Calculated properties

Ag2BiAsS4 [Imma, orthorhombic] / r²SCAN / bandgap pressure coefficient αP: -31.9 meV/GPa / calculated ∂Eg/∂(ln V): 2.34 eV / calculated derivative of the smallest direct gap with respect to ln V: 0.49 eV / bulk modulus: 73.3 GPa
Cs2NaPbBr5 [Cmc2_1, orthorhombic] / r2SCAN+rVV10 / cell volume per atom: 37.2 A^3/atom
K2NpIr3O12 [R-3m, rhombohedral] / r²SCAN / shortest Ir–O bond length: 1.90 angstrom / shortest Np–O bond length: 2.06 angstrom / shortest K–O bond length: 3.06 angstrom
Ca2Ga3Al2 [C2/m, monoclinic] / r²SCAN / elastic constant C44: 35.7 GPa / elastic constant C55: 30.9 GPa / elastic constant C66: 50.9 GPa / elastic constant C15: -10.5 GPa / elastic constant C25: -2.0 GPa / elastic constant C35: -11.8 GPa